Computed values

initially clean, siloxane-terminated α-quartz SiO2(0001) surface after adsorption of 4.9 HF molecules per nm², 1.44 nm² supercell by r²SCAN+rVV10 (remark: a rebuilt layer, which a real surface needn't reach; from a provisional projection) -> bond-averaged H-O ICOHP for added H atoms with O coordination number 1 -9.28 eV, ⟨ICOBI⟩(H–O), added H, CN_O = 1 0.75
hydroxylated wurtzite ZnO(0001), with 5.6 bridging OH per nm², after adsorbing 7.4 HCl per nm², 1.08 nm² cell by r²SCAN+rVV10 (remark: a rebuilt layer, which a real surface needn't reach; from a provisional projection; the polar slab has an unscreened field) -> bond-averaged H-O ICOHP for added H atoms with O coordination number 1 -9.62 eV, ⟨ICOBI⟩(H–O), added H, CN_O = 1 0.78
pristine bixbyite-type In2O3(111) after adsorption of 4.5 H/nm², 1.78 nm² supercell by r²SCAN+rVV10 (remark: a rebuilt layer, which a real surface needn't reach; electrons probably enter the slab's conduction band, so it's sensitive to the cell and method; from a provisional projection) -> bond-averaged H-O ICOHP for added H atoms with O coordination number 1 -9.28 eV, ⟨ICOBI⟩(H–O), added H, CN_O = 1 0.81